Computed values

LAK ΔSCF on r2SCAN geometries run on non-crystalline InGaZnO4, O atom (neighbours Ga at 1.85 Å (which has 4 O), Zn at 2.11 Å (4 O), Zn at 2.14 Å (4 O), In at 2.17 Å (6 O)), pristine structure from quench run 2 (remark: not checked against measurements; a learned potential made the glass) finished: XPS chemical shift ΔE_b of the O 1s level relative to its mean in the defect-free film = 0.66 eV
r2SCAN ΔSCF on r2SCAN+rVV10 geometries run on hydroxylated m-HfO2(-111) with terminal and bridging OH coverages of 2.3 and 2.3 nm⁻², O atom (in C3H9HfNO; bonded to H and Hf, and to Hf of the surface) of the adsorbed product of the step (O)2Hf(NEtMe)2* + H2O → (O)2Hf(NEtMe)(OH)* + HNEtMe (earlier: Hf(NEtMe)4 binds at O-H and loses NEtMe as HNEtMe, then the grafted group loses NEtMe as HNEtMe to another O-H), surface coverage 0.76 nm⁻² (remark: not checked against measurements; the product may have lower forms) finished: O 1s BE shift from O with 2 bonded H neighbors in H2O vapor = -3.27 eV, O 1s BE shift, initial-state part (reference: O bonded to 2 H in gas-phase H2O) = -0.04 eV, O 1s core-level shift minus its initial-state part, relative to O bonded to 2 H in gas-phase H2O = -3.23 eV
HSE06 ΔSCF on r2SCAN geometries run on alpha-quartz SiO2, substitutional tellurium on the oxygen site, charge 0, atom: O with 2 Si at 1.61 to 1.62 Å, 4.9 Å from the defect (remark: such values missed their lab check) finished: O 1s core-electron binding energy shift (ΔCEBE) relative to the pristine lattice = -0.17 eV
PBEsol ΔSCF on HSE06 geometries run on a-HfO2 on a-Al2O3, O atom (bonded to 3 Hf at 2.06 to 2.12 Å; 1.5 Å from the defect's centre; 5.9 Å into the amorphous HfO2 from the interface) at interstitial H (charge +1; 4.7 Å into the amorphous HfO2 from the interface) in a stack (remark: atoms' shifts narrowly missed their lab check; one small model of the interface) finished: E_B(O 1s, with defect) − E_B(O 1s, same atom without defect) = 0.44 eV, initial-state part of the defect-induced O 1s BE shift (same atom, with vs. without the defect) = 0.40 eV, final-state contribution to the O 1s core-level shift relative to the same atom without the defect = 0.04 eV